* Pt5In3 (Cmmm), (010) surface: r²SCAN surface energy per unit area 1.18 J/m²
* Sr2MnTiO6 (P4/mmm): GGA-PBEsol calculated density 5.54 g cm⁻³
* MoBe2 (P6_3/mmc): r²SCAN heat of formation -0.33 eV atom⁻¹
* Ti6Ru7Al (R-3), (02-21) surface: r²SCAN work function φ 3.91 eV
* ordered Ca2Ge0.5Si0.5 (Pmc2_1): r2SCAN+rVV10 heat of formation -0.64 eV atom⁻¹
* Lu2OsAl3 (R-3m), (01-12) surface: r²SCAN work function φ 3.90 eV
* Ti3W (Fm-3m), face: (1 0 0): r2SCAN, with faces that a learned potential relaxed and DFT didn't E_form of a 5 nm particle from MLFF-relaxed slabs not re-relaxed in DFT 0.356 eV atom⁻¹
* Co-talc (Co3Si4O10(OH)2) (P-1), scheme: MBD-FI, parts: layers: HSE06 without dispersion (on r2SCAN+U+rVV10's structures) exfoliation energy per unit area from dispersion-uncorrected HSE06 -3.7 meV/Å^2
* NaNbN2 (R32): HSE calculated energy band gap 2.54 eV
* Sc4Ag3Ga (P4/mmm), neutral Ga vacancy, Ga-rich: r²SCAN E_f 2.36 eV
* TaMo5N9 (Cm): r²SCAN average volume per atom 11.1 Å3/atom
* LaNi4Cd (F-43m): r²SCAN bulk modulus K 128 GPa
* ordered Ta0.8Nb0.2Re (R-3m): r²SCAN bulk modulus K 293 GPa
* CuSb2Te (P-3m1): r2SCAN+D4 heat of formation -0.02 eV atom⁻¹
* PuO2(SO4) (C2/m): HSE calculated smallest valence-to-conduction band separation at the same k-point 3.56 eV
* Sc2ZrC2Bi2 (R-3m): r2SCAN+D4 calculated density 7.47 g cm⁻³, decomposition energy (negative if stable) 477 meV per atom, N(EF) 0.45 per eV per atom